{"compound": "SrCa4Bi2O2", "space_group": "Pmm2", "method": "r²SCAN", "compression modulus [GPa]": 53}
{"compound": "Sc4RuCo", "space_group": "P4/mmm", "method": "SevenNet-0 (machine-learned potential)", "compression modulus [GPa]": 68}
{"compound": "Nb4 Sn3", "space_group": "I4/mmm, no. 139", "method": "PET-OMat-S (machine-learned potential)", "compression modulus [GPa]": 132}
{"compound": "Ge3 Pd4 Ti1", "space_group": "I4/mmm, no. 139", "method": "GGA-PBEsol", "compression modulus [GPa]": 154}
{"compound": "Hg3 Te4 Zn1", "space_group": "Amm2, no. 38", "method": "MACE-MPA-0 (machine-learned potential)", "compression modulus [GPa]": 36}
{"compound": "Pd3 Si1", "space_group": "Pm-3m, no. 221", "method": "r²SCAN", "compression modulus [GPa]": 195}
{"compound": "Al3 B1 P1 Sb3", "space_group": "R3m, no. 160", "method": "PET-OMAD-S (machine-learned potential)", "compression modulus [GPa]": 58}
{"compound": "Ir1 Ni2 Ta1", "space_group": "P4/mmm, no. 123", "method": "SevenNet-l3i5 (machine-learned potential)", "compression modulus [GPa]": 255}
{"compound": "Au1 Os1 Sc2", "space_group": "P4/mmm, no. 123", "method": "HSE", "compression modulus [GPa]": 133}
{"compound": "NiCuAl4", "space_group": "P3m1", "method": "PET-OMat-S (machine-learned potential)", "compression modulus [GPa]": 106}
{"compound": "Ag4 Bi1 Sb1", "space_group": "F-43m, no. 216", "method": "HSE", "compression modulus [GPa]": 76}
{"compound": "Ba1 O6 Te1 W1", "space_group": "P3, no. 143", "method": "r²SCAN", "compression modulus [GPa]": 48}